Computed values

Calculations on ordered Ir₃In₀.₅Al₀.₅ (P4/mmm, tetragonal) with r2SCAN+rVV10 yield an electronic DOS in a window of about ±0.4 eV centered on the Fermi energy of 0.904 states/eV per atom.

With r²SCAN, we obtain for Cu₁₂WZn₂ (C2/m, monoclinic) an electronic DOS in a window of about ±0.4 eV centered on the Fermi energy of 0.383 states/eV per atom, a spin polarisation in the vicinity of the Fermi level of -2.24 %, a highest spin moment of any atom of 0.883 μB and a mixing enthalpy with respect to R3̄m WCu₄ and R3̄m ZnCu₄ of 92.73 meV atom⁻¹.